Computed values

Formula; Case; Theory; E(ε) − E(0) [meV/atom]; Average in-plane stress (σ_xx + σ_yy)/2 (tensile > 0) [GPa]
zinc-blende ZnS; (001)-plane biaxial strain: +1%; PBE; 1.095; 0.850